Relaxed structures from a DFT study of these cases:
- an O vacancy with Mg in place of Hf beside it near the interface of amorphous HfO2 on amorphous SiO2
- an O vacancy near the interface of amorphous HfO2 on amorphous SiO2

They can include metastable forms and reference structures, such as a clean host or a free molecule. Learned potentials proposed many of the starting structures, and made any amorphous part.

A periodic cell (Hf39MgO149Si35, charge +1, net moment 1 μB), relaxed in r2SCAN:
224
Lattice="11 0 0 0 11 0 0 0 24.3671" pbc="T T T"
O 6.949 3.61 0.109
Hf 7.997 7.336 0.12
Si 7.928 2.296 0.167
Hf 3.243 10.7 0.232
O 0.669 8.643 0.495
O 1.121 3.251 0.587
O 6.991 1.169 0.934
Hf 4.281 7.562 0.901
O 9.25 2.745 1.042
Hf 10.518 4.604 1.098
O 1.544 0.198 1.274
O 8.663 5.703 1.324
O 6.194 8.011 1.26
Hf 10.753 10.261 1.332
O 8.975 8.611 1.485
Hf 7.244 10.02 1.539
O 3.954 0.818 1.848
O 3.402 9.237 1.907
O 9.005 0.085 2.028
Hf 2.204 2.05 2.022
O 0.514 5.873 2.334
O 4.092 3.306 2.468
O 3.365 6.658 2.472
Hf 5.595 1.894 2.656
O 0.148 1.508 2.915
O 7.325 2.912 2.95
Hf 7.788 4.898 2.998
O 0.189 9.045 3.016
O 5.824 10.757 2.974
Hf 9.198 1.849 3.098
O 9.733 4.086 3.181
Hf 1.643 7.607 3.318
O 7.573 9.167 3.41
O 1.572 3.493 3.478
O 5.874 5.435 3.488
Hf 3.746 10.407 3.532
Hf 3.913 5.003 3.622
Hf 9.333 8.246 3.576
O 2.486 0.92 3.812
O 8.233 6.566 4.093
Hf 0.274 4.985 4.283
O 8.226 0.578 4.462
O 2.817 8.709 4.516
O 5.259 1.656 4.606
O 2.159 5.927 4.612
O 10.932 7.085 4.592
Hf 1.038 1.884 4.87
Hf 6.703 10.119 4.937
O 9.964 2.353 5.215
O 3.763 3.849 5.306
O 7.471 4.346 5.296
O 4.696 10.163 5.31
O 0.244 0.085 5.478
Hf 6.612 6.221 5.529
O 6.2 8.181 5.48
O 9.25 8.94 5.514
O 4.504 6.253 5.585
O 1.246 3.816 5.798
O 10.092 5.159 5.946
Hf 9.272 0.31 6.165
Hf 4.237 8.305 6.202
Hf 4.338 2.157 6.306
O 2.366 1.355 6.393
Hf 8.859 3.646 6.465
Hf 10.056 7.253 6.508
Hf 2.786 5.195 6.607
O 7.428 10.573 6.795
O 8.072 6.622 6.959
O 0.419 8.614 7.141
Hf 1.329 10.673 7.135
O 8.4 1.834 7.199
O 5.868 2.915 7.438
O 2.815 9.39 7.357
O 0.98 5.993 7.519
O 4.798 0.649 7.693
O 3.355 6.847 7.701
O 10.478 0.059 7.934
O 3.348 3.688 7.905
O 5.109 8.723 7.996
O 0.609 3.228 8.19
O 5.819 5.735 8.202
Hf 6.783 1.016 8.258
O 8.984 4.294 8.426
Hf 1.681 7.79 8.509
O 2.272 0.433 8.869
Hf 7.766 6.067 8.963
O 9.809 6.795 8.95
Hf 4.09 10.264 9.043
Hf 10.958 4.817 9.114
Hf 5.232 3.86 9.197
Hf 2.12 2.42 9.276
Hf 4.838 7.242 9.432
O 6.19 10.513 9.544
O 8.646 1.078 9.687
O 3.166 8.468 9.741
O 6.397 2.283 9.806
O 6.92 7.64 9.756
O 0.501 9.154 9.774
Hf 10.302 10.949 9.876
O 1.066 6.476 10.072
O 3.886 2.679 10.17
O 6.979 4.635 10.206
O 3.882 5.66 10.395
O 0.421 1.459 10.545
Hf 8.205 2.967 10.477
O 1.5 4.01 10.601
Hf 10.424 7.707 10.725
O 9.163 9.365 10.686
O 9.984 3.978 10.801
Hf 7.125 9.43 10.923
O 5.152 8.509 11.189
O 3.955 10.796 11.174
O 8.845 6.625 11.508
Hf 2.247 5.678 11.661
Mg 4.202 1.7 11.84
Hf 0.284 2.886 12.015
Si 4.216 9.49 12.097
O 7.345 10.91 12.157
O 8.329 2.337 12.316
O 2.33 2.155 12.404
O 0.642 7.101 12.384
O 7.206 8.17 12.823
O 2.901 8.826 12.773
O 5.748 1.936 12.874
Si 7.191 1.308 12.984
Si 8.333 6.977 12.989
O 0.945 4.462 13.23
O 3.341 6.117 13.245
O 5.19 9.79 13.394
O 0.227 1.839 13.711
Si 1.814 1.531 13.818
O 9.551 7.733 13.754
O 7.733 5.8 13.902
Si 0.13 7.439 13.916
O 2.118 10.973 13.879
Si 6.208 8.716 14.059
Si 2.271 9.422 14.156
O 0.825 8.783 14.419
O 7.661 0.984 14.515
Si 4.318 6.165 14.518
O 5.416 7.382 14.47
O 9.653 4.231 14.553
O 5.012 4.701 14.645
Si 0.227 4.65 14.718
O 2.654 2.234 14.985
O 0.39 6.247 14.955
O 7.202 9.417 15.119
Si 8.298 4.907 15.152
O 3.191 9.184 15.445
Si 7.81 10.866 15.642
O 7.179 3.878 15.714
Si 5.564 3.89 15.943
O 3.567 6.397 15.946
O 0.725 3.925 16.06
O 4.958 2.398 16.15
O 9.346 10.842 16.191
Si 3.423 1.946 16.377
O 8.728 5.886 16.373
O 3.22 0.418 16.816
O 0.399 1.38 16.875
Si 3.434 9.835 16.903
O 6.967 0.218 16.975
Si 0.988 2.864 17.264
O 5.018 4.669 17.277
O 4.953 9.633 17.324
Si 10.087 0.585 17.432
Si 4.324 6.139 17.36
O 2.592 2.807 17.478
O 5.594 7.111 17.576
Si 8.959 5.774 17.971
O 2.531 9.065 17.995
Si 6.238 10.258 18.028
O 9.196 1.711 18.211
O 8.861 4.24 18.423
O 10.336 6.494 18.409
O 3.267 6.5 18.531
O 7.11 8.979 18.517
O 10.43 10.499 18.589
O 0.27 3.284 18.656
O 7.829 6.502 18.817
Si 6.582 7.473 18.793
Si 9.705 3.022 19.024
Si 2.668 7.905 19.122
O 5.911 0.128 19.344
O 1.233 7.63 19.733
Si 10.702 7.195 19.823
Si 9.859 10.143 20.068
O 5.897 7.233 20.234
O 9.848 8.532 20.183
O 3.616 8.438 20.343
O 8.373 10.72 20.334
Si 6.925 0.388 20.569
O 9.494 2.875 20.632
O 7.055 1.98 20.765
O 10.47 6.122 21.031
Si 4.662 7.551 21.213
O 10.817 10.847 21.179
Si 8.188 2.78 21.59
O 3.865 6.234 21.717
O 6.25 10.772 21.896
O 7.644 4.244 22
O 5.316 8.369 22.472
Si 0.337 0.29 22.633
O 0.895 1.832 22.614
Si 10.618 6.535 22.595
O 0.978 7.481 22.562
O 5.089 4.167 22.735
O 2.491 4.078 22.782
Si 3.775 5.104 22.891
O 1.653 10.252 22.949
O 8.419 1.981 23.007
Si 6.082 9.684 23.043
O 9.353 7.378 23.097
Si 6.584 4.568 23.191
Si 1.868 2.776 23.521
Si 1.512 8.642 23.512
O 10.762 5.302 23.65
O 6.694 6.095 23.632
O 7.466 9.335 23.825
O 3.093 8.591 23.889
O 10.354 10.98 23.852
O 2.987 1.779 24.164
O 3.82 5.89 24.297
O 5.2 10.289 24.274

A periodic cell (Hf39MgO149Si35, charge +1, net moment 1 μB), relaxed in r2SCAN:
224
Lattice="11 0 0 0 11 0 0 0 24.3671" pbc="T T T"
O 5.184 10.208 0.004
Hf 7.988 7.314 0.123
Hf 3.22 10.805 0.139
Si 7.913 2.305 0.195
O 6.944 3.625 0.18
O 0.542 8.729 0.406
O 1.159 3.216 0.567
Hf 4.263 7.663 0.827
O 6.949 1.18 0.946
O 9.269 2.736 1.018
Hf 10.566 4.621 1.094
O 1.559 0.246 1.179
O 6.191 8.016 1.257
Hf 10.745 10.363 1.308
O 8.716 5.737 1.358
O 8.943 8.633 1.444
Hf 7.208 10.002 1.522
O 3.905 0.852 1.82
O 8.971 0.097 1.998
O 3.25 9.185 1.967
Hf 2.147 2.047 2.065
O 0.632 5.85 2.278
O 4.162 3.346 2.429
O 3.453 6.69 2.425
Hf 5.629 1.907 2.578
O 0.178 1.401 2.871
O 7.356 2.954 2.928
O 0.234 9.104 2.942
O 5.75 10.724 2.908
Hf 9.248 1.862 3.077
Hf 7.879 4.916 3.079
O 9.816 4.108 3.161
Hf 1.725 7.669 3.25
O 7.563 9.2 3.408
O 1.56 3.431 3.462
Hf 4.035 5.054 3.541
O 5.976 5.509 3.512
Hf 9.361 8.303 3.465
Hf 3.708 10.404 3.517
O 2.522 0.949 3.888
O 8.307 6.661 4.15
Hf 0.396 4.996 4.261
O 8.222 0.612 4.397
O 10.975 7.113 4.442
O 2.253 5.926 4.549
O 5.452 1.603 4.551
O 2.802 8.708 4.6
Hf 6.651 10.235 4.876
Hf 1.151 1.937 5.012
O 10.055 2.338 5.082
O 3.98 3.886 5.22
O 7.645 4.437 5.294
O 4.638 10.224 5.313
O 9.362 9.046 5.396
Hf 6.663 6.292 5.549
O 4.562 6.36 5.549
O 6.196 8.278 5.541
O 0.363 0.146 5.703
O 1.385 3.846 5.831
O 10.201 5.273 5.928
Hf 9.29 0.262 6.092
Hf 4.601 2.219 6.226
Hf 10.002 7.308 6.316
Hf 4.264 8.396 6.25
Hf 9.073 3.624 6.426
O 2.58 1.545 6.541
Hf 2.953 5.22 6.504
O 7.384 10.669 6.707
O 8.116 6.783 6.945
O 0.615 8.262 7.036
O 8.593 1.82 7.16
O 6.13 2.943 7.345
Hf 0.953 10.249 7.36
O 0.238 3.142 7.514
O 5.019 0.678 7.594
O 1.285 5.73 7.643
O 3.479 6.914 7.655
O 3.626 3.752 7.818
O 2.818 9.566 7.813
O 9.977 10.428 7.875
O 5.987 5.754 8.066
O 5.105 8.775 8.12
Hf 6.992 1.094 8.247
O 9.001 4.323 8.335
Hf 2.165 2.252 8.458
Hf 1.78 7.527 8.623
O 1.033 0.625 8.845
Hf 10.983 4.718 8.912
Hf 7.928 6.117 8.916
O 9.922 6.736 8.899
Hf 4.338 10.52 9.045
Hf 5.421 3.992 9.071
Hf 4.977 7.225 9.421
O 6.362 10.541 9.547
O 3.602 1.562 9.609
O 0.583 9.01 9.639
O 8.659 1.179 9.655
O 6.358 2.358 9.814
O 1.397 3.482 9.813
O 7.013 7.644 9.762
Hf 10.282 10.955 9.913
O 7.127 4.687 10.135
O 1.029 6.229 10.087
O 3.12 7.742 10.148
O 4.265 5.35 10.245
Hf 8.235 2.98 10.605
Hf 10.52 7.632 10.714
O 10.07 3.962 10.77
O 9.246 9.331 10.754
Hf 7.201 9.399 10.983
O 4.03 10.58 11.132
O 10.84 1.21 11.29
O 5.221 8.41 11.259
Hf 2.691 6.074 11.538
O 8.936 6.599 11.524
Mg 3.992 1.485 11.612
Hf 0.677 3 11.648
O 1.923 4.473 12.19
Si 4.242 9.378 12.192
O 7.277 10.9 12.208
O 0.788 7.172 12.322
O 7.901 2.461 12.4
O 2.254 1.746 12.461
O 5.395 1.708 12.837
O 7.364 8.128 12.916
O 2.775 9.187 12.873
Si 6.906 1.291 13.005
Si 8.443 6.875 13.03
O 3.666 6.604 13.201
O 5.231 9.608 13.482
Si 1.69 1.495 13.944
O 0.518 2.748 13.943
O 7.782 5.666 13.865
Si 0.288 7.061 13.875
O 9.71 7.431 13.874
O 1.195 10.949 14.109
Si 6.372 8.684 14.157
Si 1.989 9.518 14.265
O 0.477 5.529 14.415
O 7.4 1.062 14.556
Si 4.415 6.349 14.592
O 4.856 4.783 14.699
O 1.029 8.266 14.651
O 9.416 3.887 14.784
O 5.706 7.352 14.762
Si 0.011 4.039 14.898
O 2.686 1.876 15.121
O 7.353 9.485 15.146
Si 8.21 4.869 15.225
O 3.041 9.666 15.461
Si 7.806 10.981 15.654
O 7.011 4.029 15.885
O 3.541 6.633 15.947
Si 5.402 3.999 16.018
O 9.376 0.086 16.095
O 4.911 2.477 16.228
O 8.791 5.894 16.346
O 0.49 3.849 16.407
Si 3.433 1.931 16.552
Si 3.478 9.95 16.975
O 7.065 0.232 17.07
O 0.475 1.294 17.109
O 5.042 9.642 17.1
O 3.369 0.519 17.293
O 4.796 4.769 17.319
Si 4.117 6.233 17.419
Si 10.038 0.609 17.484
Si 0.983 2.794 17.54
O 2.586 2.897 17.544
O 5.323 7.196 17.854
Si 8.951 5.817 17.959
O 2.631 9.081 18.023
Si 6.242 10.218 17.995
O 9.191 1.768 18.255
O 10.233 6.678 18.425
O 9.024 4.299 18.451
O 2.962 6.477 18.525
O 7.1 8.933 18.499
O 10.182 10.421 18.576
O 7.666 6.383 18.708
Si 6.525 7.465 18.871
O 0.319 3.152 18.968
Si 9.701 3.032 19.139
Si 2.592 7.937 19.165
O 5.79 0.026 19.324
O 1.121 7.876 19.758
Si 10.63 7.301 19.864
Si 9.692 10.16 20.105
O 9.704 8.559 20.311
O 6.013 7.323 20.398
O 3.618 8.36 20.364
O 8.209 10.715 20.399
Si 6.74 0.342 20.589
O 9.323 2.865 20.698
O 6.862 1.935 20.801
O 10.486 6.15 21.011
O 10.676 10.945 21.134
Si 4.669 7.512 21.263
Si 8.003 2.744 21.615
O 3.91 6.143 21.658
O 6.039 10.701 21.9
O 7.473 4.212 22.018
Si 0.249 0.359 22.582
O 0.822 1.894 22.559
Si 10.628 6.53 22.59
O 0.975 7.494 22.554
O 5.208 8.296 22.606
O 2.417 4.121 22.751
O 1.555 10.307 22.846
O 4.991 4.129 22.917
Si 3.708 5.117 22.908
O 8.283 1.949 23.018
O 9.332 7.328 23.091
Si 6.018 9.633 23.082
Si 6.502 4.555 23.274
Si 1.849 2.78 23.46
Si 1.433 8.725 23.463
O 10.788 5.292 23.631
O 6.639 6.086 23.684
O 10.3 0.083 23.834
O 7.445 9.321 23.781
O 3.022 1.757 23.941
O 3.007 8.725 23.877
O 3.696 6.013 24.244

A periodic cell (Hf39MgO149Si35, charge +1, net moment 1 μB), relaxed in r2SCAN:
224
Lattice="11 0 0 0 11 0 0 0 24.3671" pbc="T T T"
O 7.022 3.67 0.092
Hf 8.033 7.345 0.128
Si 7.995 2.361 0.181
Hf 3.278 10.739 0.236
O 0.751 8.686 0.475
O 1.208 3.26 0.609
O 7.026 1.234 0.922
Hf 4.324 7.584 0.915
O 9.309 2.792 1.079
Hf 10.585 4.626 1.128
O 6.237 8.002 1.238
O 1.584 0.25 1.268
Hf 10.79 10.306 1.278
O 9.048 8.703 1.383
O 8.729 5.816 1.474
Hf 7.265 10.058 1.475
O 3.955 0.845 1.892
O 3.361 9.226 1.938
O 9.042 0.128 1.969
Hf 2.21 2.066 2.095
O 0.665 5.833 2.308
O 4.176 3.348 2.496
O 3.457 6.667 2.504
Hf 5.662 1.925 2.628
O 5.835 10.737 2.912
O 0.216 1.492 2.961
O 7.381 2.982 2.975
O 0.24 9.101 2.955
Hf 9.258 1.868 3.092
O 9.829 4.108 3.225
Hf 7.901 4.95 3.194
Hf 1.702 7.657 3.268
O 7.563 9.104 3.292
Hf 9.364 8.258 3.391
O 1.622 3.466 3.548
Hf 3.761 10.423 3.535
Hf 4.012 5.03 3.672
O 5.979 5.463 3.654
O 2.555 0.951 3.953
Hf 0.388 4.999 4.299
O 8.374 6.641 4.298
O 8.194 0.574 4.352
O 10.962 7.109 4.403
O 5.34 1.612 4.55
O 2.789 8.73 4.565
O 2.215 5.938 4.652
Hf 6.712 10.07 4.84
Hf 1.111 1.889 5.005
O 10.021 2.295 5.169
O 3.872 3.832 5.326
O 9.276 9.071 5.289
O 4.716 10.152 5.282
O 7.686 4.413 5.412
O 6.19 8.154 5.504
O 0.291 0.095 5.629
O 4.504 6.28 5.609
Hf 6.594 6.19 5.718
O 1.292 3.814 5.894
O 10.23 5.29 5.994
Hf 9.218 0.311 6.075
Hf 9.895 7.322 6.206
Hf 4.217 8.346 6.24
Hf 4.452 2.077 6.255
Hf 9.117 3.607 6.536
O 2.429 1.522 6.645
Hf 2.862 5.171 6.611
O 7.333 10.63 6.683
O 8.126 6.797 7.045
O 0.518 8.126 7.069
O 8.453 1.82 7.172
O 5.975 2.846 7.335
Hf 0.893 10.176 7.257
O 4.895 0.539 7.596
O 2.774 9.528 7.561
O 3.38 6.888 7.656
O 0.178 3.153 7.802
O 9.881 10.308 7.757
O 3.502 3.662 7.913
O 1.298 5.609 7.953
O 5.963 5.688 7.966
O 5.128 8.68 8.034
Hf 6.82 0.975 8.23
O 8.927 4.277 8.43
Hf 2.012 2.232 8.586
O 0.894 0.552 8.719
Hf 1.708 7.524 8.711
Hf 5.351 3.947 8.989
Hf 7.894 6.083 8.958
Hf 4.132 10.314 9.074
Hf 10.906 4.67 9.165
O 9.898 6.535 9.224
Hf 4.894 7.212 9.421
O 8.523 1.103 9.632
O 3.438 1.335 9.581
O 0.475 8.991 9.598
O 6.162 10.466 9.603
O 6.195 2.305 9.796
O 6.94 7.585 9.777
O 3.219 8.262 9.822
Hf 10.13 10.825 9.758
O 6.992 4.662 10.135
O 1.513 3.603 10.243
O 4.061 5.293 10.167
O 1.157 6.321 10.454
Hf 8.074 2.918 10.557
O 9.092 9.279 10.67
O 9.963 3.724 10.798
Hf 10.439 7.715 10.889
Hf 7.08 9.355 11.032
O 10.881 0.914 11.173
O 3.834 10.441 11.19
O 5.171 8.245 11.308
Mg 4.008 1.357 11.527
Hf 2.441 5.182 11.51
Hf 0.335 2.623 11.92
O 8.974 6.676 11.851
O 7.312 10.917 12.139
Si 4.172 9.222 12.178
O 2.383 2.126 12.322
O 7.896 2.436 12.392
O 0.418 7.821 12.555
O 5.386 1.694 12.752
Si 6.884 1.257 12.972
O 0.988 4.475 12.957
O 3.467 5.925 13.005
O 7.276 8.237 12.982
O 2.93 8.649 13.037
Si 8.407 7.076 13.296
O 5.203 9.738 13.357
Si 1.943 1.541 13.81
O 0.382 1.952 13.791
O 2.161 10.957 13.856
O 7.711 5.889 14.132
Si 0.087 7.674 14.123
Si 6.16 8.703 14.141
O 9.663 4.236 14.254
O 9.477 7.83 14.256
Si 2.333 9.441 14.336
Si 4.319 6.073 14.377
O 5.362 7.334 14.398
O 7.316 0.972 14.525
Si 0.244 4.663 14.455
O 5.057 4.644 14.601
O 0.474 6.237 14.726
O 2.832 2.262 14.917
O 0.934 8.829 14.858
Si 8.396 4.801 15.13
O 7.021 9.437 15.289
O 3.375 9.359 15.566
O 7.222 3.845 15.732
O 3.459 6.336 15.741
Si 7.6 10.938 15.706
O 0.716 3.939 15.812
Si 5.604 3.947 15.968
O 9.156 0.012 16.197
O 4.955 2.5 16.321
Si 3.401 2.059 16.413
O 9.117 5.5 16.392
O 0.28 1.492 16.845
O 3.073 0.566 16.905
O 6.79 0.336 17.042
Si 0.884 2.998 17.117
Si 3.339 9.994 17.052
O 5.08 4.882 17.207
Si 4.2 6.256 17.192
Si 9.963 0.719 17.422
O 2.484 2.973 17.392
O 5.307 7.415 17.426
O 4.74 9.884 17.765
Si 8.919 5.769 17.965
O 2.339 9.13 17.983
O 9.116 1.865 18.229
O 7.611 6.615 18.201
Si 6.154 10.431 18.196
O 3.094 6.534 18.343
O 0.136 3.529 18.46
O 10.193 6.595 18.49
O 7.011 9.099 18.549
Si 6.431 7.585 18.579
O 10.313 10.613 18.563
O 8.692 4.394 18.775
Si 2.581 7.921 19.046
Si 9.667 3.153 19.056
O 5.969 0.315 19.515
O 1.2 7.626 19.761
Si 10.656 7.26 19.876
O 5.884 7.163 20.052
Si 9.875 10.237 20.081
O 3.615 8.402 20.217
O 9.855 8.629 20.228
O 8.414 10.807 20.464
Si 7.002 0.54 20.711
O 9.662 2.897 20.673
O 7.179 2.128 20.844
O 10.444 6.177 21.075
Si 4.704 7.566 21.082
O 10.927 10.922 21.122
Si 8.36 2.876 21.64
O 3.937 6.275 21.698
O 7.821 4.344 22.042
O 6.314 10.976 22.056
O 5.384 8.489 22.257
Si 0.428 0.333 22.592
O 0.989 1.872 22.616
Si 10.666 6.565 22.632
O 1.05 7.477 22.573
O 5.192 4.214 22.679
O 2.589 4.108 22.806
Si 3.871 5.142 22.87
O 1.731 10.278 22.926
O 8.56 2.056 23.049
Si 6.108 9.723 23.018
Si 6.676 4.619 23.164
O 9.429 7.431 23.153
Si 1.969 2.798 23.537
Si 1.59 8.662 23.491
O 6.747 6.149 23.592
O 10.791 5.32 23.678
O 10.426 0.008 23.791
O 7.484 9.326 23.79
O 3.172 8.613 23.871
O 3.087 1.779 24.136
O 3.922 5.924 24.282
O 5.24 10.238 24.316

A periodic cell (Hf39MgO149Si35, charge +2), relaxed in r2SCAN:
224
Lattice="11 0 0 0 11 0 0 0 24.3671" pbc="T T T"
O 6.958 3.612 0.139
Hf 8.007 7.344 0.103
Si 7.943 2.301 0.183
Hf 3.236 10.687 0.235
O 0.688 8.592 0.473
O 1.127 3.252 0.571
Hf 4.302 7.56 0.878
O 7.014 1.167 0.96
O 9.261 2.759 1.059
Hf 10.554 4.615 1.1
O 1.516 0.177 1.294
O 8.691 5.718 1.305
O 6.211 8.03 1.266
Hf 10.736 10.196 1.273
O 8.988 8.624 1.48
Hf 7.25 10.019 1.546
O 3.947 0.813 1.853
O 3.388 9.226 1.903
O 9.051 0.095 2.042
Hf 2.195 2.038 2.01
O 0.535 5.892 2.34
O 4.104 3.307 2.489
O 3.394 6.656 2.454
Hf 5.601 1.891 2.663
O 0.183 1.595 2.914
O 7.333 2.92 2.959
Hf 7.813 4.906 2.957
O 0.2 9.033 2.998
O 5.811 10.747 2.968
Hf 9.2 1.867 3.101
O 9.738 4.115 3.194
Hf 1.652 7.588 3.274
O 1.525 3.482 3.429
O 7.587 9.184 3.422
O 5.904 5.461 3.465
Hf 3.724 10.409 3.526
Hf 3.951 5.022 3.619
Hf 9.351 8.261 3.581
O 2.501 0.953 3.837
O 8.244 6.575 4.074
Hf 0.281 4.999 4.322
O 8.215 0.592 4.456
O 2.822 8.69 4.512
O 5.305 1.636 4.622
O 2.176 5.925 4.579
O 10.939 7.094 4.608
Hf 1.071 1.963 4.906
Hf 6.682 10.149 4.929
O 9.954 2.365 5.205
O 3.788 3.833 5.294
O 7.454 4.353 5.311
O 4.669 10.174 5.309
O 0.253 0.131 5.47
Hf 6.623 6.239 5.473
O 6.183 8.207 5.487
O 9.262 8.956 5.52
O 4.515 6.25 5.555
O 1.226 3.857 5.802
O 10.058 5.192 5.973
Hf 9.276 0.321 6.148
Hf 4.211 8.295 6.157
Hf 4.35 2.146 6.302
O 2.374 1.374 6.424
Hf 8.851 3.647 6.456
Hf 10.042 7.271 6.514
Hf 2.755 5.148 6.58
O 7.42 10.58 6.79
O 8.042 6.631 6.956
O 0.421 8.623 7.141
Hf 1.324 10.676 7.118
O 8.393 1.835 7.192
O 2.817 9.391 7.355
O 5.867 2.899 7.458
O 0.974 5.994 7.531
O 4.796 0.639 7.707
O 3.344 6.845 7.677
O 10.475 0.052 7.923
O 3.337 3.679 7.912
O 5.078 8.723 8.017
O 0.574 3.205 8.227
O 5.782 5.718 8.242
Hf 6.788 1.005 8.253
O 8.96 4.271 8.443
Hf 1.67 7.783 8.503
O 2.246 0.418 8.88
Hf 7.746 6.047 8.943
O 9.789 6.787 8.952
Hf 4.055 10.27 9.047
Hf 10.953 4.817 9.124
Hf 5.213 3.84 9.207
Hf 2.099 2.414 9.279
Hf 4.805 7.203 9.456
O 6.183 10.475 9.55
O 8.635 1.071 9.658
O 6.897 7.623 9.746
O 3.154 8.461 9.738
O 6.392 2.258 9.823
O 0.488 9.145 9.779
Hf 10.295 10.938 9.865
O 1.055 6.474 10.081
O 3.872 2.658 10.178
O 6.973 4.612 10.205
Hf 8.228 2.975 10.424
O 3.858 5.648 10.418
O 0.391 1.451 10.557
O 1.485 3.998 10.609
Hf 10.416 7.696 10.73
O 9.146 9.359 10.677
O 9.974 4.008 10.812
Hf 7.114 9.358 10.915
O 5.135 8.475 11.208
O 3.954 10.78 11.178
O 8.824 6.644 11.518
Hf 2.211 5.666 11.694
Mg 4.161 1.681 11.842
Hf 0.251 2.878 12.026
Si 4.209 9.473 12.108
O 7.359 10.912 12.11
O 8.408 2.322 12.281
O 2.309 2.148 12.411
O 0.626 7.099 12.395
O 5.811 1.907 12.774
O 7.202 8.182 12.836
O 2.898 8.821 12.793
Si 7.281 1.305 12.945
Si 8.326 6.981 13.008
O 0.937 4.459 13.227
O 3.326 6.111 13.26
O 5.2 9.806 13.385
O 0.21 1.843 13.729
Si 1.795 1.529 13.831
O 9.541 7.737 13.773
O 7.72 5.803 13.912
Si 0.121 7.439 13.933
O 2.1 10.971 13.874
Si 6.197 8.723 14.072
Si 2.262 9.425 14.173
O 0.819 8.78 14.434
O 7.676 0.978 14.482
O 9.643 4.233 14.541
Si 4.307 6.167 14.531
O 5.399 7.392 14.469
Si 0.217 4.647 14.722
O 5.01 4.705 14.653
O 2.658 2.227 14.984
O 0.385 6.242 14.96
O 7.2 9.43 15.118
Si 8.293 4.905 15.156
O 3.189 9.2 15.458
Si 7.816 10.872 15.641
O 7.176 3.867 15.708
Si 5.563 3.9 15.959
O 3.566 6.4 15.961
O 4.953 2.408 16.148
O 0.715 3.918 16.057
O 9.35 10.859 16.178
Si 3.417 1.955 16.387
O 8.725 5.876 16.378
O 3.218 0.431 16.835
O 0.404 1.382 16.884
Si 3.439 9.848 16.918
O 6.965 0.252 16.953
Si 0.983 2.871 17.272
O 5.03 4.683 17.291
O 4.968 9.654 17.309
Si 10.09 0.588 17.434
Si 4.332 6.152 17.375
O 2.589 2.826 17.478
O 5.599 7.131 17.571
Si 8.953 5.769 17.979
O 2.552 9.075 18.016
Si 6.251 10.281 18.015
O 9.198 1.709 18.218
O 8.844 4.236 18.439
O 10.335 6.481 18.405
O 7.136 9.002 18.481
O 3.285 6.511 18.552
O 10.417 10.482 18.573
O 0.262 3.294 18.66
O 7.827 6.513 18.815
Si 6.595 7.503 18.781
Si 9.699 3.023 19.035
Si 2.672 7.911 19.142
O 5.929 0.144 19.334
O 1.227 7.633 19.722
Si 10.7 7.187 19.816
Si 9.859 10.13 20.058
O 5.91 7.297 20.227
O 9.841 8.521 20.178
O 8.382 10.72 20.346
O 3.6 8.439 20.381
Si 6.932 0.389 20.573
O 9.497 2.872 20.643
O 7.059 1.978 20.789
O 10.47 6.112 21.024
Si 4.675 7.556 21.22
O 10.842 10.832 21.153
Si 8.196 2.779 21.606
O 3.905 6.214 21.705
O 6.241 10.757 21.884
O 7.658 4.244 22.026
O 0.995 7.472 22.53
O 5.328 8.351 22.5
Si 0.347 0.278 22.608
O 0.9 1.821 22.604
Si 10.632 6.53 22.584
O 2.508 4.064 22.77
O 5.103 4.15 22.757
Si 3.79 5.092 22.884
O 8.428 1.98 23.026
Si 6.082 9.686 23.046
O 1.661 10.244 22.95
O 9.37 7.38 23.092
Si 6.592 4.563 23.212
Si 1.872 2.769 23.508
Si 1.531 8.623 23.486
O 10.784 5.31 23.653
O 6.695 6.091 23.656
O 7.472 9.351 23.831
O 10.352 10.952 23.816
O 3.108 8.586 23.877
O 2.973 1.761 24.173
O 3.821 5.891 24.286
O 5.195 10.296 24.273
